Calculations on Au3 Nb10 Rh1 Ta2 (Pmmm) with DFT (r2SCAN) yield a gold 5d occupation number per atom of 9.4 and a gold 5d band centre (filled states only, Fermi level at zero) of -5.77 eV. Calculations on C7H5BrO3 (P-1) with r2SCAN+rVV10 yield a carbon 2p occupation number per atom of 2.6, an occupied C 2p band center relative to the valence band maximum of -5.17 eV, a hydrogen 1s occupation number per atom of 0.5, an occupied H 1s band center relative to the valence band maximum of -6.57 eV, an oxygen 2p occupation number per atom of 4.6 and an occupied O 2p band center relative to the valence band maximum of -4.75 eV. With DFT (r2SCAN), we obtain for B1 Mg2 (R3m) a boron 2p occupation number per atom of 3.0 and a boron 2p band centre (filled states only, Fermi level at zero) of -4.16 eV. With r2SCAN+rVV10, we obtain for C11H19Cl2NO3RuS2 (P-1) a carbon 2p occupation number per atom of 2.8, an occupied C 2p band center relative to the valence band maximum of -5.82 eV, an oxygen 2p occupation number per atom of 4.7, an occupied O 2p band center relative to the valence band maximum of -4.27 eV, a sulfur 3p occupation number per atom of 2.5 and an occupied S 3p band center relative to the valence band maximum of -6.49 eV. Calculations on Au2 Bi1 Pd1 (Pmmn) with DFT (r2SCAN) yield a palladium 4d occupation number per atom of 9.4, a palladium 4d band centre (filled states only, Fermi level at zero) of -2.55 eV, a gold 5d occupation number per atom of 9.7, a gold 5d band centre (filled states only, Fermi level at zero) of -4.21 eV, a bismuth 6s occupation number per atom of 1.9 and a bismuth 6s band centre (filled states only, Fermi level at zero) of -10.80 eV. With r2SCAN+U+rVV10, we obtain for Cl1 Cr1 O8 S2 (C2/m) a chromium 3d occupation number per atom of 4.0, a chromium 3d band centre (filled states only, Fermi level at zero) of -3.06 eV, a sulfur 3p occupation number per atom of 1.2, a sulfur 3p band centre (filled states only, Fermi level at zero) of -6.67 eV, a chlorine 3p occupation number per atom of 4.9 and a chlorine 3p band centre (filled states only, Fermi level at zero) of -1.08 eV. With r2SCAN+rVV10, we obtain for Cs2AuCl (Cmcm) a cesium 5p occupation number per atom of 6.0, an occupied Cs 5p band center relative to the valence band maximum of -9.51 eV, a gold 5d occupation number per atom of 9.9, an occupied Au 5d band center relative to the valence band maximum of -3.13 eV, a chlorine 3p occupation number per atom of 5.8 and an occupied Cl 3p band center relative to the valence band maximum of -3.99 eV. Calculations on C24H27N3O8SZn (P1) with r2SCAN+rVV10 yield a nitrogen 2p occupation number per atom of 3.7, an occupied N 2p band center relative to the valence band maximum of -4.28 eV, a hydrogen 1s occupation number per atom of 0.6, an occupied H 1s band center relative to the valence band maximum of -5.46 eV, a zinc 3d occupation number per atom of 10 and an occupied Zn 3d band center relative to the valence band maximum of -3.98 eV. With DFT (r2SCAN), we obtain for ordered Ni3Sn0.5Ge0.5 (P4/mmm) a nickel 3d occupation number per atom of 8.9, a nickel 3d band centre (filled states only, Fermi level at zero) of -1.88 eV, a tin 5s occupation number per atom of 1.5, a tin 5s band centre (filled states only, Fermi level at zero) of -8.60 eV, a tin 5p occupation number per atom of 2.9 and a tin 5p band centre (filled states only, Fermi level at zero) of -4.66 eV. With DFT (r2SCAN), we obtain for Ag4 Sb1 (I4/m) a silver 4d occupation number per atom of 9.9, a silver 4d band centre (filled states only, Fermi level at zero) of -4.98 eV, an antimony 5s occupation number per atom of 1.8, an antimony 5s band centre (filled states only, Fermi level at zero) of -9.53 eV, an antimony 5p occupation number per atom of 3.9 and an antimony 5p band centre (filled states only, Fermi level at zero) of -3.61 eV. With r2SCAN+U+rVV10, we obtain for Cl6 Cr1 In2 Tl1 (P21/c) a thallium 6s occupation number per atom of 1.9, an occupied Tl 6s band center relative to the valence band maximum of -4.28 eV, a thallium 6p occupation number per atom of 0.8, an indium 5s occupation number per atom of 1.8, an occupied In 5s band center relative to the valence band maximum of -2.22 eV and an indium 5p occupation number per atom of 0.9. With DFT (r2SCAN), we obtain for Hf2 N1 Sn1 Zr1 (Cmcm) a tin 5p occupation number per atom of 3.0, a tin 5p band centre (filled states only, Fermi level at zero) of -3.30 eV, a nitrogen 2p occupation number per atom of 4.0 and a nitrogen 2p band centre (filled states only, Fermi level at zero) of -5.40 eV. With r2SCAN+rVV10, we obtain for ordered NaSn0.5Ge0.5Cl3 (R3) a tin 5s occupation number per atom of 1.9, an occupied Sn 5s band center relative to the valence band maximum of -4.25 eV, a tin 5p occupation number per atom of 1.4, a germanium 4s occupation number per atom of 1.9, an occupied Ge 4s band center relative to the valence band maximum of -5.48 eV and a germanium 4p occupation number per atom of 1.6. Calculations on Ba1 La5 P6 (C2/m) with r2SCAN+rVV10 yield a barium 5p occupation number per atom of 6.0, a barium 5p band centre (filled states only, Fermi level at zero) of -12.03 eV, a lanthanum 5d occupation number per atom of 1.9, a lanthanum 4f occupation number per atom of 0.2, a lanthanum 4f band centre (filled states only, Fermi level at zero) of -0.72 eV and a phosphorus 3p occupation number per atom of 4.0. With r2SCAN+rVV10, we obtain for C15H13Br2ClN2O3 (P-1) a nitrogen 2p occupation number per atom of 3.3, an occupied N 2p band center relative to the valence band maximum of -5.68 eV, a bromine 4p occupation number per atom of 5.0, an occupied Br 4p band center relative to the valence band maximum of -2.64 eV, a chlorine 3p occupation number per atom of 5.1 and an occupied Cl 3p band center relative to the valence band maximum of -3.49 eV. With r2SCAN+rVV10, we obtain for Sb2 Zn1 (P43212) a zinc 3d occupation number per atom of 10, an occupied Zn 3d band center relative to the valence band maximum of -6.98 eV, an antimony 5s occupation number per atom of 1.7, an occupied Sb 5s band center relative to the valence band maximum of -9.17 eV, an antimony 5p occupation number per atom of 3.7 and an occupied Sb 5p band center relative to the valence band maximum of -2.52 eV.